We ran PBEsol on Nb2InC in R-3m and found that its resistivity times mean free path, ρλ (in the basal plane) is 13.54 10⁻¹⁶ Ω m² and its resistivity times mean free path, ρλ (along c) is 13.24 10⁻¹⁶ Ω m².